## Cs2CdCrCl6 (I4/mmm)
r²SCAN+U+rVV10 shifted to the HSE06 gap results
real part of the refractive index at 589 nm with the electric field perpendicular to c: 1.85
index of refraction along c at a wavelength of 589 nm: 2.05

## CsRb₂Bi₂Br₉ (P3̄m1)
r²SCAN+rVV10 shifted to the HSE06 gap results
real part of the refractive index at 589 nm with the electric field perpendicular to c: 2.19
index of refraction along c at a wavelength of 589 nm: 2.21

## Ba₂ReH₇ (Fmm2)
r²SCAN shifted to the HSE06 gap results
refractive index along the a axis at 589 nm: 2.16
b-axis refractive index at 589 nm: 2.26
index of refraction along c at a wavelength of 589 nm: 2.16

## C₁₂H₁₂Cl₃FN₄O₃S (P1)
r²SCAN+rVV10 shifted to the HSE06 gap results
index of refraction at 589 nm for light polarized 44° from the c-axis: 1.65
real part of the refractive index at 589 nm with the electric field 44° off the b axis: 1.80
index of refraction at 589 nm for light polarized 47° from the c-axis: 1.90

## wurtzite AlSb (P6₃mc)
r²SCAN+rVV10 shifted to the HSE06 gap results
real part of the refractive index at 589 nm with the electric field perpendicular to c: 3.60
index of refraction along c at a wavelength of 589 nm: 3.70
experiment: AlSb (F-43m): refractive index 3.2 (optical region); AlSb (zincblende, F-43m): refractive index 3.4 (300 K)

## CsNaGeF₆ (Pbcm)
r²SCAN shifted to the HSE06 gap results
refractive index along the a axis at 589 nm: 1.42
b-axis refractive index at 589 nm: 1.42
index of refraction along c at a wavelength of 589 nm: 1.43

## Pb₂CoPuO₈ (P2/m)
r²SCAN shifted to the HSE06 gap results
refractive index for 589 nm light polarised at an angle of 41° to the a-axis: 2.45
index of refraction at 589 nm for light polarized 41° from the c-axis: 2.53
b-axis refractive index at 589 nm: 2.87

## BiAl(PO₄)₂ (C2/m)
r²SCAN shifted to the HSE06 gap results
b-axis refractive index at 589 nm: 1.81
n(589 nm) for E ⊥ bc: 1.84
index of refraction along c at a wavelength of 589 nm: 1.88

## RhTeAt (C2/m)
r²SCAN+rVV10 shifted to the HSE06 gap results
refractive index for 589 nm light polarised at an angle of 4° to the a-axis: 3.00
b-axis refractive index at 589 nm: 4.06
principal refractive index at 589 nm (axis nearly normal to the ab plane): 3.80

## AcNiReO₆ (P312)
r²SCAN+U shifted to the HSE06 gap results
real part of the refractive index at 589 nm with the electric field perpendicular to c: 2.51
index of refraction along c at a wavelength of 589 nm: 2.37

## Na₂ScInBr₆ (R3)
r²SCAN+rVV10 shifted to the HSE06 gap results
real part of the refractive index at 589 nm with the electric field perpendicular to c: 2.03
index of refraction along c at a wavelength of 589 nm: 2.04

## Tl₂Pb₃US₆ (C2/m)
r²SCAN+rVV10 shifted to the HSE06 gap results
b-axis refractive index at 589 nm: 3.11
index of refraction at 589 nm for light polarized 18° from the c-axis: 3.13
refractive index for 589 nm light polarised at an angle of 38° to the a-axis: 3.15